DFT (r2SCAN) predicts that Al4SiO8 in C2/m (under biaxial strain of -2.4% in the (001) plane) has an electron effective mass of 0.43 m_0. DFT (r2SCAN) gives Cd4ScAlO7 in P6_3/mmc an electron effective mass of 0.24 m_0. DFT (PBEsol) predicts that wurtz-stannite MgCu2SiSe4 (+4.5% biaxial strain in (010), no Poisson relaxation) has an electron effective mass of 0.09 m_0. DFT (r2SCAN) predicts that Ca2LaAgSe4 in Cmmm (remark: doubtful) has an electron effective mass of 0.58 m_0.